We ran hybrid DFT (HSE06) on a Ge–H defect pair (Ge_Al–H_i) in AlN (aluminum nitride) (charge -1, spin 1/2, about Cs symmetry, nucleus: N with 3 Al at 1.85 to 1.87 Å and 1 Ge at 2.10 Å, 2.1 Å from the atom with the most spin) (remark: this charge is never the stable one) and found that its principal component of A(¹⁴N) with the smallest absolute value is 53.7 MHz, its ¹⁴N HFC principal value A_ii (second largest in magnitude) is 54.0 MHz, its largest-magnitude principal component of the nitrogen-14 hyperfine interaction is 72.7 MHz and its core contribution to A_iso(¹⁴N) is -5.34 MHz. When an As–Ca defect pair (As_N–Ca_Ga) in GaN (gallium(III) nitride) (charge +2, spin 1/2, about C1 symmetry, nucleus: N with 3 Ga at 1.89 to 1.94 Å and 1 Ca at 2.17 Å, 3.13 Å from the atom with the most spin) is calculated with hybrid DFT (HSE06), the principal component of A(¹⁴N) with the smallest absolute value is 4.63 MHz, the ¹⁴N HFC principal value A_ii (second largest in magnitude) is 4.69 MHz, the largest-magnitude principal component of the nitrogen-14 hyperfine interaction is 17.4 MHz and the core contribution to A_iso(¹⁴N) is -4.19 MHz.